| Compound | Space group | Theory | Shear elastic modulus [GPa] | Young modulus [GPa] | Poisson's ratio | Mass per unit volume [g/cm3] | Bulk modulus (K) [GPa] | Universal anisotropy index A^U |
|---|---|---|---|---|---|---|---|---|
| V2Mo8Al | C2/m | r²SCAN | 94.2 | 250 | 0.33 | 8.99 | 239 | 0.08 |